| compound | system | method | remark | result |
|---|---|---|---|---|
| isolated neutral N–Ir atom pair | lowest-energy state found, classical scattering from the repulsive branch, as a function of c.m. collision energy | scalar-relativistic ωB97M-V | not checked against measurements | σ<sub>m</sub> at 100 eV 2.61 Å²; σ<sub>m</sub> at 300 eV 1.67 Å²; σ<sub>m</sub> at 1000 eV 0.883 Å²; σ<sub>m</sub> at 3000 eV 0.422 Å² |
| isolated As⁰–As⁰ atom pair | lowest-energy state found, classical scattering from the repulsive branch, as a function of c.m. collision energy | scalar-relativistic LDA | not checked against measurements | σ<sub>m</sub> at 100 eV 3.86 Å²; σ<sub>m</sub> at 300 eV 2.42 Å²; σ<sub>m</sub> at 1000 eV 1.36 Å²; σ<sub>m</sub> at 3000 eV 0.707 Å² |
| isolated neutral W–Bi atom pair | lowest-energy state found, classical scattering from the repulsive branch, as a function of c.m. collision energy | scalar-relativistic PBE0 | not checked against measurements | σ<sub>m</sub> at 100 eV 6.13 Å²; σ<sub>m</sub> at 300 eV 3.98 Å²; σ<sub>m</sub> at 1000 eV 2.32 Å²; σ<sub>m</sub> at 3000 eV 1.35 Å² |
| an isolated pair of neutral Al and Os atoms | lowest electronic state found, classical scattering by the repulsive part of the potential, by centre-of-mass energy | scalar-relativistic CCSD(T) | not checked against measurements; a point of its curve is missing | σ<sub>m</sub> at 100 eV 3.87 Å² |